| Crystal | Space group | System | Theory | Remark | Result | observed |
|---|---|---|---|---|---|---|
| V20PtSi4C7 | Cmm2 | (102) surface | r²SCAN | - | surface energy 2.60 J/m2 | - |
| rhombohedral Ba<sub>3</sub>La<sub>4</sub>O<sub>9</sub> | R3, rhombohedral | (02-21)-oriented surface | r²SCAN | a learned potential puts a cut that couldn't be used 0.19 J/m² lower | semilocal electron affinity 0.02 eV; semilocal ionisation energy 3.37 eV | - |
| monoclinic ordered Ga<sub>0.75</sub>Al<sub>0.25</sub>N | Cm, monoclinic | - | r²SCAN | - | calculated band gap 2.87 eV | Ga0.75Al0.25N (alloy): optical gap 4.2 eV (film, nanostructure, 10 K, approximate absorption edge, waveguide layer in GaN quantum dot heterostructure, photoluminescence excitation) |
| monoclinic Br<sub>16</sub>Cl<sub>8</sub>Mo<sub>7</sub>Se | Cm, monoclinic | - | r²SCAN+U+rVV10 | - | largest atomic moment 2.13 μB; magnetisation 0.00 T; lead of parallel spins over the best other order -110 meV per magnetic atom | - |
| SrSnO2 | Pmmn | (001) surface | HSE06, as a correction to r²SCAN+rVV10 | - | ionisation energy by HSE06 5.73 eV; electron affinity by HSE06 3.96 eV | - |
| triclinic I<sub>6</sub>Li<sub>3</sub>MnO<sub>18</sub> | P-1, triclinic | - | r²SCAN | - | elongation of the equilibrium shape 1.07; flatness of the equilibrium shape 1.11; share of the equilibrium shape on its main form of face 22 % | - |
| tetragonal Tb<sub>3</sub>Zn<sub>2</sub> | I4/mmm, tetragonal | - | r²SCAN+rVV10 | - | formation energy -0.31 eV/atom | - |
| tetragonal Br<sub>2</sub>Er<sub>2</sub>O<sub>5</sub>Sr<sub>3</sub> | I4/mmm, tetragonal | - | r²SCAN | - | volume 19.4 Å³/atom | - |
| tetragonal Ga<sub>2</sub>LaRh<sub>2</sub> | P4/nmm, tetragonal | - | GGA-PBEsol | - | formation energy -0.80 eV/atom | - |
| orthorhombic Mg<sub>3</sub>NbRh<sub>4</sub> | Pmmm, orthorhombic | - | r²SCAN | - | volume 15.1 Å³/atom | - |
| orthorhombic InScTe<sub>3</sub> | Cmc2<sub>1</sub>, orthorhombic | - | HSE | - | band gap of a free layer in HSE06 1.15 eV | - |
| monoclinic AgGaMgSe<sub>3</sub> | Cm, monoclinic | (010)-oriented surface | r²SCAN+rVV10 | - | ionization potential 5.86 eV | - |
| Bi2SiO5 | Cmc21 | - | derived from HSE06, and from the study of self-trapping (r²SCAN, with the carrier's self-interaction removed), with any spin-orbit correction | - | calculated band gap, with any spin-orbit shift, less the depth of the self-trapped hole's level 2.53 eV | - |
| cubic Cu<sub>6</sub>Se<sub>8</sub>TiV | F-43m, cubic | (100)-oriented surface | RPBE | relaxed again to a volume 9% larger than its try's | adsorption energy of H by RPBE 0.31 eV; adsorption energy of OH by RPBE 0.62 eV; adsorption energy of H less that of OH by RPBE -0.31 eV | - |
| triclinic Ba<sub>3</sub>KMg<sub>8</sub>O<sub>32</sub>P<sub>8</sub> | P-1, triclinic | - | r²SCAN0 | - | volume 15.2 Å³/atom | - |
| C49 Si<sub>2</sub>Ti | - | dilute solid solution of tellurium | r²SCAN | - | heat of solution of Te 2.29 eV; heat of solution of Te at saturation 2.76 eV; change of volume by one atom of Te 12.8 Å³ | - |